DFT results

RPBE-D3//r2SCAN+rVV10 gives HCl on a free-standing graphene monolayer (coverage 0.77 per nm², intact) (remark: not checked against measurements) an adsorption energy E$_{ads}$ (negative = exothermic) of -0.18 eV.
r²SCAN gives t-ZrO$_2$:La (P42/nmc) with 6.25% La on the cation sublattice and 1.56% charge-compensating V_O on the O sublattice (clamped to the polar phase's (111) plane at -1% biaxial strain, in its own lowest orientation, one quasi-random Zr30La2O63 cell) (remark: the same calculation in r2SCAN+rVV10 missed its lab check; the tetragonal cell is distorted, and is tetragonal only on average; functionals disagree widely) a one third of the trace of the static dielectric tensor at fixed strain of 54.5, a strain-clamped static relative permittivity normal to the film, c axis at about 55° to the normal of 65.4, a smallest principal static relative permittivity, strain-clamped of 21.4, an intermediate principal static dielectric constant at constant strain of 56.8 and a highest principal component of the static clamped-strain permittivity of 85.2.
r2SCAN-D4//ωB97X-D3(BJ) gives the gas-phase dissociative electron attachment e⁻ + GeMe2(OMe)2 → GeMe(OMe)2 + CH3⁻ (remark: not checked against measurements) a thermodynamic energy threshold E$_{thr}$ at 0 K of 3.26 eV.
RPBE//rev-vdW-DF2 gives AlHI$_2$ adsorbed on the Al-terminated (110) surface of γ-TiAl (remark: the same calculation in rev-vdW-DF2 missed its lab check) an E$_{ads}$ (negative if bound) of -1.54 eV and a formation energy with Al(s), HI(g) and H$_2$(g) as reference states of -2.99 eV.